Calculated properties

Compound & System & Method & Remark & Result \\
\hline
fluorine-terminated silicon (111) with one Si-F bond per top-layer atom & etch step (*Si)3SiF + MeOH(g) → (*Si)3Si(OCH3) + HF(g) (MeOH replacing F), periodic slab with a lateral area of 1.15 nm² & RPBE//r2SCAN+rVV10 & not checked against measurements & ΔE$_{ads}$ prior to reaction (< 0 when bound) 0.35 eV; ΔE$_{rxn}$ with reactants and products at infinite separation 0.36 eV; energy change on forming the adsorbed products from the separated reactants 0.62 eV; E$_{des}$ of the gaseous product -0.27 eV \\
α-cristobalite SiO$_2$(101) with 4.9 ≡Si-OH per nm² (one OH per surface Si bearing it) & etch step (*O)3Si(OH) + HCl(g) → (*O)3SiCl + H2O(g) (HCl replacing OH), lateral cell area of 1.63 nm² & ωB97M-V//r2SCAN+rVV10 with a CCSD(T) cluster correction & not checked against measurements & ΔE$_{ads}$ before reaction (negative if bound) -0.31 eV; ΔE (separated reactants → separated products) 0.32 eV; energy of the adsorbed product state with respect to the separated reactants -0.04 eV; energy to desorb the gaseous product 0.36 eV \\
otherwise hydrogen-covered silicon (001)-(2×1) surface & reaction GeCl4(g) → GeCl3* + Cl* (dissociative adsorption; GeCl3 goes to the Si atom and Cl to the Ge atom) at neighbouring atoms of two dimers in one row (bare Si and bare Ge), 2.36 nm² slab cell & r2SCAN+rVV10 & not checked against measurements & adsorption energy of the reactant before it reacts (negative values mean binding) -0.38 eV; energy of reaction, from isolated reactants to product -2.82 eV; E(product, best site found) − E(separated reactants) -3.17 eV \\